DFT results

We ran PET-OMat-S (machine-learned potential) on a neutral Te-on-Mo antisite (3-fold site) in Mo3VS4Te4 in Imm2 (24-atom cell, from the pure elements) (remark: doubtful: it includes the strain energy of another functional's geometry) and found that its formation energy is 4.48 eV.

When a neutral Pb_{Sn} center in a sheet of PbSnSe₂ (36-atom cell, from the pure elements) is calculated with vdW-DF3-opt2 (remark: doubtful: it includes the strain energy of another functional's geometry), the formation energy is -0.02 eV.

When a neutral V_{Ge} center in Sr₂SnGe₂ in #127 (30-atom cell, from the pure elements) is calculated with GGA-PBEsol, the formation energy is 0.82 eV.

We ran rVV10 on a neutral V_{Sc} center (4-fold site) in Sc₂I₃ in #12 (30-atom cell, Sc-rich) and found that its formation energy is 2.23 eV.

When a neutral Al_{Ge} center in La₃RhAl₃Ge₂ in #157 (27-atom cell, from the pure elements) is calculated with BEEF-vdW (remark: doubtful: it includes the strain energy of another functional's geometry), the formation energy is 0.98 eV.

We ran HSE on a neutral Csᵢ center in Cs₂Hg₃Se₄ in #12 (36-atom cell, from the pure elements) (remark: doubtful: it includes the strain energy of another functional's geometry) and found that its formation energy is 1.16 eV.

When a neutral V_{La} center (site 5 of 5) in La₁₂In₃Al in #123 (32-atom cell, from the pure elements) is calculated with r²SCAN, the formation energy is 1.33 eV.

When a neutral V_{Ga} center in MoCoGa in #107 (27-atom cell, from the pure elements) is calculated with SevenNet-l3i5 (machine-learned potential) (remark: doubtful: it relaxed to a cell whose proportions differ from the given one's by over 8%), the formation energy is 1.93 eV.

We ran mBEEF on a neutral Ni-on-Mo antisite in MoNi2Si2 in P4/mbm (30-atom cell, from the pure elements) (remark: doubtful: it includes the strain energy of another functional's geometry) and found that its formation energy is 0.65 eV.

When a neutral V_{Zn} center (site 4 of 4) in Hg₂Zn₄STe₅ in #8 (36-atom cell, from the pure elements) is calculated with r2SCAN+D3(BJ) (remark: doubtful: it includes the strain energy of another functional's geometry), the formation energy is 2.83 eV.

We ran r²SCAN on a neutral Sn_{Si} center (site 4 of 15) in SnSi₁₅ in #8 (48-atom cell, Sn-rich) and found that its formation energy is 0.57 eV.

When a neutral Vac_{C} center in V₂CS₂ in #164 (35-atom cell, from the pure elements) is calculated with HSE06+D3(BJ) (remark: doubtful: it includes the strain energy of another functional's geometry), the formation energy is 1.56 eV.